Calculations on a lone Ag atom adsorbed on Pt(111) with both in-plane lattice constants expanded by 1.5% with PBEsol yield a shortest interatomic distance to Pt at the equilibrium adsorption site (lowest in energy) of 2.68 Å, an adatom z coordinate at its ground-state site, with the clean surface's topmost atom at z = 0 of 2.08 Å, a Bader charge q in the most favorable site of 0.27 e, an adatom local spin magnetic moment, magnitude, by Hirshfeld analysis at the energetically most favorable site of 0.00 μB and an energy cost of moving from the fcc to the hcp hollow of 0.055 eV.